In6P2As3Sb [P-4m2] | TPSSh | calculated largest spacing between adjacent energy levels near the Fermi level 0.279 eV | calculated HOMO-LUMO gap 0.279 eV
Sc2Mo2B3 [P-1] | r²SCAN+D3(BJ) | density of states within about 0.4 eV of the Fermi energy 0.445 states/eV per atom
HfTiMoPd [P4mm], neutral Mo vacancy, 32-atom cell | DFT-LDA | density of states within about 0.4 eV of the Fermi energy 0.789 states/eV per atom
TiNbO4(110) surface [I41md, tetragonal], 7.1 Å film | HSE06 hybrid DFT | calculated bandgap 0.0 eV